Simulation summary

With GGA-PBEsol, we obtain for Bi substituting for Ge in CaTiGeO5 (C2/c) (1 in 4) a total spin moment m<sub>s</sub> of the cell of 0.999 Bohr magnetons and a largest atomic spin magnetic moment of 0.237 Bohr magnetons.